{"compound": "trirutile-type magnesium ditantalate", "system": "Ag replacing Mg, 1/4 substitution", "method": "r2SCAN", "net spin magnetization integrated over the cell [μ_B]": 1, "largest atomic spin magnetic moment [μ_B]": 0.518}
{"compound": "Ca2AgGa3Ge4", "space_group": "C222", "system": "Sn substituting for Ga (4-fold site), 1 in 9", "method": "HSE06", "average DOS within approximately ±0.4 eV of the Fermi level [states/eV per atom]": 0.250}
{"compound": "InAg₅", "space_group": "R3m", "system": "Sn replacing In, 1/4 substitution", "method": "r2SCAN+rVV10", "energy of substitution [eV]": 0.4}
{"compound": "Sn₂PdLa", "space_group": "Cmcm", "system": "(001) facet, 4.6 Å thick", "method": "HSE06", "average DOS within approximately ±0.2 eV of the Fermi level [states/eV per atom]": 0.667}
{"compound": "Ti₃Pb₂O₈", "space_group": "C2/m", "system": "(110) facet, 5.3 Å thick", "method": "r2SCAN+rVV10", "E_vac − E_VBM [eV]": 5.8}
{"compound": "ZnScMg₂", "space_group": "F4̄3m", "system": "neutral Mg vacancy (next to 4 Mg and 4 Zn), calculated in a cell of 32 atoms", "method": "r2SCAN+D3(BJ)", "average DOS within approximately ±0.4 eV of the Fermi level [states/eV per atom]": 0.392}
{"compound": "ordered InP₀.₅Sb₀.₅", "space_group": "Pm", "method": "HSE06", "calculated largest Eg near the Fermi energy [eV]": 0.323, "calculated energy of the lowest unoccupied state relative to the highest occupied state [eV]": 0.323}
{"compound": "Cu3Au-type Ir₃V", "system": "Co replacing Ir, 1/24 substitution", "method": "r2SCAN", "cell length a [Å]": 3.799, "mean dopant-site bond length (CN = 12) [Å]": 2.653, "atomic volume change ΔΩ/Ω0 [%]": -0.833}
{"compound": "CaP4", "space_group": "P21/c", "system": "(010) surface, 10.3 Å film", "method": "r2SCAN+D3(BJ)-ATM", "electron affinity [eV]": 3.7}
{"compound": "Nb₁₀Ta₅ScC₈", "space_group": "Cm", "system": "two widely spaced dopants", "method": "r2SCAN+SOC", "remark": "doubtful: it includes the strain energy of another functional's geometry", "pairwise interaction energy ΔE_int (positive = repulsive) [eV]": 0.061}
{"compound": "Hf₅ScC₆", "system": "(010)-cut slab, film thickness ~10 Å, {110}-oriented with respect to the parent cubic axes, Ti in place of the outermost Hf", "method": "HSE06", "calculated VBM–CBM gap [eV]": 0.0}
{"compound": "Cu₃AgSr₂As₄", "space_group": "P4̄m2", "system": "neutral Cu vacancy (4-fold site), calculated in a cell of 30 atoms", "method": "r2SCAN", "average displacement of first-nearest-neighbor atoms away from the defect site [Å]": 0.117, "largest displacement magnitude among host-lattice atoms [Å]": 0.133}